Computed values

Q: What does transition-state theory on ωB97M-V//r2SCAN+rVV10 give for MoO2Cl2 adsorbed on a full inhibitor layer of trimethoxy(propyl)silane (bound by Si(nPr)(OMe)3 + H* → SiC5H13O2* + CH4O; 2.0 per nm²) on a-TiO2 slab with 4.1 surface OH per nm² (in-plane cell area 1.46 nm²) (remark: not checked against measurements; one patch of a glass that a learned potential made; with estimated vibrations)?
A: The Arrhenius E_des for intact molecular desorption at 400 °C is 1.35 eV, the base-10 logarithm of the rate constant for desorption of the intact molecule in s⁻¹ at 250 °C is 4.8, the base-10 logarithm of the rate constant for desorption of the intact molecule in s⁻¹ at 400 °C is 7.7 and the base-10 logarithm of the rate constant for desorption of the intact molecule in s⁻¹ at 550 °C is 9.6.

Task: estimate the transition-state theory on r2SCAN+rVV10 result for bis(tert-butylimido)bis(dimethylamido)molybdenum adsorbed on a full inhibitor layer of butanal (bound by butanal → C4H7O* + ½ H2; 4.0 per nm²), less one molecule per cell, on clean tungsten (110) surface (in-plane cell area 1.48 nm²) (remark: not checked against measurements; with estimated vibrations).
Answer: Arrhenius E_des for intact molecular desorption at 250 °C 0.98 eV, log10 of the pre-exponential factor for molecular desorption in s⁻¹ at 250 °C 19.7, base-10 logarithm of the rate constant for desorption of the intact molecule in s⁻¹ at 150 °C 8.0, base-10 logarithm of the rate constant for desorption of the intact molecule in s⁻¹ at 250 °C 10.2 and base-10 logarithm of the rate constant for desorption of the intact molecule in s⁻¹ at 350 °C 11.7

Q: What does transition-state theory on optB88-vdW//r2SCAN+rVV10 give for HfCl4 adsorbed on a full inhibitor layer of butylphosphonic acid (bound by BuPO3H2 + OH* → PC4H10O3* + H2O; 3.4 per nm²) on Mo native oxide, modeled as a-MoO3 with 4.1 OH/nm² (in-plane cell area 1.46 nm²) (remark: not checked against measurements; a structure isn't fully relaxed; one patch of a glass that a learned potential made; with estimated vibrations)?
A: The Arrhenius E_des for intact molecular desorption at 250 °C is 1.31 eV, the base-10 logarithm of the rate constant for desorption of the intact molecule in s⁻¹ at 150 °C is 2.2, the base-10 logarithm of the rate constant for desorption of the intact molecule in s⁻¹ at 250 °C is 5.2 and the base-10 logarithm of the rate constant for desorption of the intact molecule in s⁻¹ at 350 °C is 7.2.

Q: What does transition-state theory on HSE06-D3(BJ)//r2SCAN+rVV10 give for H2O adsorbed on a full inhibitor layer of ethanol (bound by EtOH + OH* → C2H5O* + H2O; 5.9 per nm²) on a-HfO2 slab with 6.7 surface OH per nm² (in-plane cell area 1.19 nm²) (remark: r2SCAN+rVV10 missed its lab check on layers' densities and losses; one patch of a glass that a learned potential made; the reference surface relaxed to a lower form)?
A: The Arrhenius E_des for intact molecular desorption at 250 °C is 0.87 eV, the base-10 logarithm of the rate constant for desorption of the intact molecule in s⁻¹ at 150 °C is 6.1, the base-10 logarithm of the rate constant for desorption of the intact molecule in s⁻¹ at 250 °C is 8.2, the base-10 logarithm of the rate constant for desorption of the intact molecule in s⁻¹ at 350 °C is 9.5 and the base-10 logarithm of the rate constant for desorption of the intact molecule in s⁻¹ at 450 °C is 10.4.

Task: estimate the transition-state theory on ωB97M-V//r2SCAN+rVV10 result for bis(ethylcyclopentadienyl)ruthenium adsorbed on a full inhibitor layer of (dimethylamino)trimethylsilane (bound by SiMe3(NMe2) + H* → SiC3H9* + C2H7N; 3.0 per nm²), less one molecule per cell, on hydroxylated monoclinic ZrO2 (-111) surface with a bridging OH density of 4.5 nm⁻² (in-plane cell area 1.33 nm²) (remark: not checked against measurements; with estimated vibrations).
Answer: Arrhenius E_des for intact molecular desorption at 250 °C 1.16 eV, base-10 logarithm of the rate constant for desorption of the intact molecule in s⁻¹ at 150 °C 4.4, base-10 logarithm of the rate constant for desorption of the intact molecule in s⁻¹ at 250 °C 7.1 and base-10 logarithm of the rate constant for desorption of the intact molecule in s⁻¹ at 350 °C 8.8

Task: estimate the transition-state theory on ωB97M-V//r2SCAN+rVV10 result for tricarbonyl(trimethylenemethane)ruthenium adsorbed on a full inhibitor layer of hexafluoroacetylacetone (enol) (bound by Hhfac + NH2* → C5HO2F6* + NH3; 1.7 per nm²), less one molecule per cell, on a-Si3N4 with 4.3 NH2/nm² and 4.3 NH/nm² (in-plane cell area 1.16 nm²) (remark: not checked against measurements; one patch of a glass that a learned potential made; the slab has a lower form; with estimated vibrations).
Answer: Arrhenius E_des for intact molecular desorption at 250 °C 0.72 eV, base-10 logarithm of the rate constant for desorption of the intact molecule in s⁻¹ at 150 °C 9.0, base-10 logarithm of the rate constant for desorption of the intact molecule in s⁻¹ at 250 °C 10.6 and base-10 logarithm of the rate constant for desorption of the intact molecule in s⁻¹ at 350 °C 11.7

Q: What does transition-state theory on HSE06-D3(BJ)//r2SCAN+rVV10 give for Mo(CO)6 adsorbed on a full inhibitor layer of pivalic acid (bound by tBuCOOH + OH* → C5H9O2* + H2O; 3.6 per nm²), less one molecule per cell, on a-Al2O3 slab with 7.2 surface OH per nm² (in-plane cell area 1.11 nm²) (remark: not checked against measurements; one patch of a glass that a learned potential made; the slab has a lower form; with estimated vibrations)?
A: The Arrhenius E_des for intact molecular desorption at 250 °C is 0.47 eV, the base-10 logarithm of the rate constant for desorption of the intact molecule in s⁻¹ at 150 °C is 10.8, the base-10 logarithm of the rate constant for desorption of the intact molecule in s⁻¹ at 250 °C is 11.9 and the base-10 logarithm of the rate constant for desorption of the intact molecule in s⁻¹ at 350 °C is 12.6.

Task: estimate the transition-state theory on rev-vdW-DF2//r2SCAN+rVV10 result for RuO4 adsorbed on a full inhibitor layer of (dimethylamino)trimethylsilane (bound by SiMe3(NMe2) + H* → SiC3H9* + C2H7N; 2.8 per nm²), less one molecule per cell, on a-SiO2 slab with 4.1 surface OH per nm² (in-plane cell area 1.45 nm²) (remark: not checked against measurements; one patch of a glass that a learned potential made; the slab has a lower form; with estimated vibrations).
Answer: Arrhenius E_des for intact molecular desorption at 250 °C 0.25 eV, base-10 logarithm of the rate constant for desorption of the intact molecule in s⁻¹ at 150 °C 12.3 and base-10 logarithm of the rate constant for desorption of the intact molecule in s⁻¹ at 250 °C 12.9